Formula & Symmetry & Method & Remark & Mixing energy relative to CeO₂ and ZrO₂ in the Fm3̄m structure [meV atom⁻¹] \\
\hline
cerium zirconium oxide (CeZr₃O₈) & Pm3̄m & MACE-MPA-0 (machine-learned potential) & doubtful: the cell and its end members may not have kept one structure & 17.22 \\